{"formula": "interstitial H near the a-Al₂O₃/a-In₃GaZn₂O₈ interface", "case": "on the a-Al₂O₃ side, 3.2 Å from interface 1, bonds: 1 O at charge +1, 2 Al and 1 Zn at charge -1", "xc": "HSE06", "remark": "one site in one model; shallow levels aren't counted", "charge state stable throughout the band gap of amorphous In₃GaZn₂O₈ [e]": 1}
{"formula": "oxygen vacancy near the a-HfO₂/a-In₃GaZn₂O₈ interface", "case": "distance to interface 2 = 5.5 Å, in a-HfO₂, Hf coordination number 3", "xc": "HSE06", "remark": "one site in one model; shallow levels aren't counted; a lower structure may be missing", "charge state stable throughout the band gap of amorphous In₃GaZn₂O₈ [e]": 2}